{"compound": "Hf2Zr2Nb2C3N3", "space_group": "Pm, monoclinic", "method": "GGA-PBE", "remark": "doubtful: it includes the strain energy of another functional's geometry", "excess enthalpy over a mechanical mixture of Pm Hf4Nb2C3N3 and Pm Zr4Nb2C3N3 [meV/atom]": 1.125}